Calculated properties

An atomically thin sheet of WSSe was studied in DFT (PBEsol), where its valence band maximum below the vacuum level equals 5.38 eV.
Within DFT (r2SCAN), a sheet of BiInSe3 is found to have a CBM depth below vacuum of 5.85 eV.
Within MACE-MPA-0 (machine-learned potential), trigonal ordered Si0.5Ge0.5 (space group P3m1) ((11-20) biaxial strain, ε = -1.5%) is found to have a mean atomic volume of 21.3 Å3/atom.
hexagonal Ga2MgSiO6 (space group P-6m2) (3 GPa) was studied in GW (G0W0 from PBEsol), where its calculated bandgap energy equals 2.17 eV.
Within hybrid DFT (HSE06), AuSbO2 (space group R-3m) is found to have a calculated bandgap energy of 0.00 eV.
Within EAM (force field), rhombohedral Ni9Mo2Ti (space group R3m) (under uniaxial strain of -1% in the [0001] direction) is found to have an E(ε) − E(0) of 0.952 meV per atom and a uniaxial normal stress (compression negative) of -2.545 GPa.
rhombohedral ordered Cd0.5Zn0.5S (space group R3m) was studied in PBE+D3(BJ), where its calculated bandgap energy equals 1.35 eV.
rhombohedral ordered GaP0.8As0.2 (space group R3m) (0.5 GPa) was studied in DFT (PBEsol), where its volume strain εV equals -0.592 %.
Within DFT (PBEsol), trigonal GaInSc2N4 (space group P3m1) is found to have a CBM effective mass of 0.20 m_0.
Within DFT (PBEsol), trigonal GaIn5N6 (space group P31m) is found to have a calculated bandgap energy of 0.00 eV.
Within DFT (r2SCAN), Sc2AsPO8 (space group I-4m2) (remark: doubtful) is found to have a CBM effective mass of 0.89 m_0.
Within MACE-MPA-0 (machine-learned potential), tetragonal Al5Ni (space group P4/mmm) is found to have a Voigt–Reuss–Hill shear modulus of 33.62 GPa, a Young's modulus (Voigt–Reuss–Hill average) of 90.74 GPa, a C11 of 146.0 GPa, a C12 of 86.82 GPa, a C13 of 77.13 GPa and a C33 of 132.9 GPa.
Al2SeS (space group P-6m2) (-1.2% biaxial strain in the (0001) plane) was studied in HSE06@PBE, where its calculated bandgap energy equals 2.07 eV.
Within PET-MAD-S 1.6 (machine-learned potential), Si3Ge2Sn (space group P3m1) is found to have a Voigt–Reuss–Hill shear modulus of 40.08 GPa, a Young's modulus (Voigt–Reuss–Hill average) of 100.8 GPa, a C11 of 126.7 GPa, a C12 of 42.75 GPa, a C13 of 34.95 GPa and a C33 of 144.0 GPa.
trigonal B2AsSb (space group P3m1) (-2.4% biaxial strain in (0001), no Poisson relaxation) was studied in DFT (PBE), where its mean nearest-neighbour (NN) spacing equals 2.108 Å, its minimum distance from As to its nearest neighbors equals 2.072 Å and its maximum first-shell bond length around arsenic equals 2.114 Å.
orthorhombic PbSi4Ge5 (space group Imm2) was studied in SevenNet-0 (machine-learned potential), where its mean atomic volume equals 24.0 Å3/atom.
Experimentally, Si (phase not stated) has a band gap of 1.12 eV (298 K, indirect, bulk). Within r²SCAN+rVV10, 4H-Si is found to have a calculated bandgap energy of 0.73 eV.
Within BLYP+D3, monoclinic ordered In0.375Al0.625As (space group Cm) (remark: doubtful: it includes the strain energy of another functional's geometry) is found to have a ΔHf of -0.60 eV per atom.
rhombohedral AlGaSc2O6 (space group R3) was studied in DFT (PBEsol), where its CBM effective mass equals 0.61 m_0.
Within DFT (PBEsol), tetragonal TiHfSr2O6 (space group P4/mmm) ((001) biaxial strain, ε = +1%) is found to have a mean atomic volume of 13.0 Å3/atom.
Within DFT (PBE), NaSr2Ta3O10 (space group P4/mmm) is found to have a mean atomic volume of 14.9 Å3/atom.
tetragonal ZnCd2Te3 (space group I-4m2) was studied in DFT (PBEsol), where its C13 equals 37.50 GPa, its C33 equals 58.60 GPa, its C44 equals 23.01 GPa, its ν_VRH equals 0.332, its longitudinal sound velocity vl (polycrystalline) equals 3.382 km s⁻¹ and its speed of sound (shear waves, polycrystal) equals 1.696 km s⁻¹.
Within PBE+D3(BJ), NbMo3S8 (space group Imm2) (+0.5% biaxial strain in the (001) plane) is found to have a mean atomic volume of 17.6 Å3/atom.
Within r²SCAN+rVV10, orthorhombic ZrBa2GeO6 (space group Amm2) is found to have a speed of sound (shear waves, polycrystal) of 3.589 km s⁻¹ and an elastic Debye temperature θD of 494.9 K.